RbSrCl2Br (P4/mbm), (101) surface, 7.0 Å film
functional: DFT (r2SCAN)
remark: doubtful: the cells may differ in a second way, such as a distortion that only some of them made, so their differences needn't come from the stated change
surface energy: 0.2 J/m2